Pd2AuIn2 [Cmc21] was studied in r2SCAN, where its imaginary dielectric function ε$_{2}$ (interband only) at 0.5 eV equals 85, its imaginary dielectric function ε$_{2}$ (interband only) at 0.75 eV equals 51, its imaginary dielectric function ε$_{2}$ (interband only) at 1 eV equals 29, its imaginary dielectric function ε$_{2}$ (interband only) at 1.25 eV equals 17, its imaginary dielectric function ε$_{2}$ (interband only) at 1.5 eV equals 16 and its imaginary dielectric function ε$_{2}$ (interband only) at 2 eV equals 13.